Simulation summary

crystal, space group, system, theory, remark, result
Pb2Hf2ZrO8, #12, pressurized to 20 GPa, HSE06, -, strong-absorption edge at α = 10 × 10⁴ cm⁻¹ 4.800 eV; spectral reflectance at 589 nm 14.16 %; real part of the complex refractive index at 589 nm 2.206; optical extinction coefficient at a wavelength of 589 nm 0.000; real part of the complex refractive index at 193 nm 2.658; optical extinction coefficient at a wavelength of 193 nm 0.695
Mn3IrRhSe8, Cm, at 1 GPa, vdW-DF, not the ground state, total magnetic moment per atom 0.84 Bohr magnetons per atom
InZrN2, R-3m, -, r2SCAN, -, volume per atom 12.6 Å^3/atom
CuInSi2O6, #146, -, MACE-MPA-0 (machine-learned potential), -, minimum optical phonon frequency ω_min at the Γ point (imaginary modes negative) 99.67 1/cm